Compound & Case & Functional & Remark & Reaction energy ΔE of passivation by atom exchange with F$_{2}$ molecules, for a Fermi level in the middle of the Al$_{0.25}$Ga$_{0.75}$N band gap (ΔE < 0 if exothermic) [eV] & Defect passivation reaction energy from HF evolving 1/2 H$_{2}$, exothermic negative, E$_{F}$ at midgap of Al$_{0.25}$Ga$_{0.75}$N [eV] \\
\hline
•N≡Al2Ga dangling bond with an added F, near the interface of SiO$_{2}$ on polar-face Al$_{0.25}$Ga$_{0.75}$N & 1.0 Å into the Al0.25Ga0.75N from interface 2, the N face, (000-1), of Al0.25Ga0.75N against SiO2 & r2SCAN meta-GGA & one site in one model; the site was built around H, so may be tight; a lower structure may be missing; the passivant doesn't stay bonded at the defect; the defect moves or rebonds away from this site; not checked against measurements & -1.28 & 1.54 \\